At the r2SCAN+rVV10 level, AlSiSe (space group R-3m) shows a mean Bader charge (Al) of 2.07 e, a mean Bader charge (Si) of -0.58 e and a mean Bader charge (Se) of -1.49 e.
According to r2SCAN+rVV10, CuS2F (space group C2221) has an elastic constant (C44) of 26.1 GPa, an elastic constant (C55) of 46.7 GPa and an elastic constant (C66) of 21.6 GPa.
According to r2SCAN, As2Ru2Sr (space group I4/mmm) has a shear modulus of 42.6 GPa, a Young's modulus of 109 GPa, a Poisson ratio of 0.28, a density of 7.34 g/cm³, a hydrostatic bulk modulus of 73.3 GPa and a universal anisotropy index of 1.8.
At the r2SCAN level, AgGa3La3 (space group C2/m) shows a volume of 26 Å³/atom.
According to r2SCAN+U, H2MnO10P2V (space group P-1) has a volume of 10 Å³/atom.
At the r2SCAN level, Cs2Tl3Sb (space group C2/c) shows an energy of formation of -0.3 eV/atom.
At the r2SCAN level, Al7Au (space group Fm-3m) (remark: metallic, and in good metals electrons carry most of the heat) shows a bulk over shear modulus of 1.97, a longitudinal sound speed of 5.88 km/s, a transverse sound speed of 3.24 km/s, a mean sound speed of 3.61 km/s, a Debye temperature of 427 K and a minimum lattice thermal conductivity of 1.1 W/(m K).
According to r2SCAN, Ga7Sr8 (space group P2_13) has an energy of formation of -0.5 eV/atom.
According to r2SCAN, AlCaIn2Pd4 (space group R-3m) has an absorption of a small sphere in water (400 to 700 nm) of 32 μm²/μm³ and an absorption of a small sphere in water (700 to 1350 nm) of 4.2 μm²/μm³.
According to r2SCAN shifted to the HSE06 gap, Ca2Mn2O2SeS (space group Cm) has an onset of direct absorption at 1 per μm of 3.49 eV, a calculated onset above band gap of 0.13 eV, an onset of direct absorption at 10 per μm of 3.80 eV, a direct absorption at 589 nm of 0.00 per μm and an efficiency of an ideal solar cell 0.5 μm thick by direct absorption of 1.3 %.
At the HSE06 level, Br6CsPrSr (space group P-31c) (remark: 4f levels left out) shows a calculated band gap of 5.6 eV.
At the r2SCAN level, Hf3Ni12Sn (space group P4/mmm) shows an absorption of a small sphere in water (400 to 700 nm) of 11 μm²/μm³ and an absorption of a small sphere in water (700 to 1350 nm) of 2.3 μm²/μm³.